DFT results

At the LDA (VWN) level, FePt<sub>2</sub>Cu (space group P4/mmm, tetragonal) shows a net moment of 0.86 μB/atom. According to DFT-PBEsol, Li2Ba2ZrS5 (space group C2/m) (-0.5% biaxial strain in the (001) plane) has an energy relative to the unstrained cell of 0.364 meV/atom and a mean in-plane stress, positive in tension of -0.524 GPa.